Computed values

| compound | space group | system | method | remark | result |
|---|---|---|---|---|---|
| Ti₂NbMo₂(001) | I4/mmm | - | r²SCAN | - | E_vac − EF 3.26 eV |
| Lu2W3O12 | Pbcn | interstitial C | r²SCAN | - | E_bind (single C interstitial) -4.37 eV; relaxation volume Ω_rel of an interstitial carbon atom 4.8 Å³; change in total magnetic moment of the cell on adding one C atom 0.00 μ_B |
| chromium monogermanide | P2₁3 | transition: Néel | r²SCAN disordered spins | - | MFA antiferromagnetic ordering temperature T_N from disordered magnetic moments 433 K |
| Pb5Bi3 | Amm2 | (010) surface | r²SCAN+rVV10 | - | E_surf 0.46 J/m^2 |
| BiMg₁₆In₇P₈N₃₂ | Cm | - | r²SCANh | - | calculated E_gap 2.25 eV |
| MoNiP2 | P63/mmc | (10-13) surface | r²SCAN | on (10−13), O next to Mo, H to Mo and P | H₂O dissociation barrier starting from the gas-phase molecule at the r2SCAN level 0.17 eV; activation barrier Ea for H₂O(ads) dissociation calculated with the r2SCAN functional 0.82 eV; r2SCAN transition-state energy for H₂O dissociation 0.17 eV |
| Mg7Tl5 | C2/m | - | r²SCAN+rVV10 | - | G-modulus 10 GPa; E 27 GPa |
| Li₂CdTiO₄ | I4̄m2 | - | r²SCAN | - | density 4.57 g/cm3; formation energy with respect to competing phases 138 meV atom⁻¹; atomization energy per atom 4.86 eV atom⁻¹ |